First-principles data

Formula & Symmetry & Theory & Electron effective mass m$_{n}$* (density of states) [m_e] & Conduction-band effective DOS at 300 K [cm⁻³] & Splitting between the lowest and second-lowest conduction bands [eV] & Effective mass of holes [m_e] & Hole DOS mass m$_{dh}$ [m_e] & Effective valence band density of states (300 K) [cm⁻³] \\
\hline
orthorhombic Cu1 Na1 Te3 Zr1 & Pnma & r²SCAN+rVV10 & 1.4 & 4.3e+19 & 0.00 & 0.52 & 1.6 & 5e+19 \\
monoclinic O8 Pr3 Re1 & P2$_{1}$/c & DFT (r2SCAN) & 3.5 & 1.6e+20 & 0.00 & 8.1 & 8.3 & 6e+20 \\
monoclinic Ge1 Mg1 O5 Si1 & C2/c & DFT (r2SCAN) & 0.39 & 6.2e+18 & 1.78 & 3.0 & 8.5 & 6.2e+20 \\
monoclinic Ca$_{2}$Mg(AsO$_{4}$)$_{2}$·2H$_{2}$O & P2$_{1}$/c & DFT (r2SCAN) & 0.48 & 8.3e+18 & 0.72 & 7.2 & 9.8 & 7.7e+20 \\